Computed values

HfNbCN in Pmma was studied in LDA (VWN)+SOC, where its average DOS within approximately ±0.2 eV of the Fermi level equals 0.312 states/eV per atom. TaW5 in Cmmm was studied in r2SCAN+D3(BJ), where its average DOS within approximately ±0.2 eV of the Fermi level equals 0.341 states/eV per atom.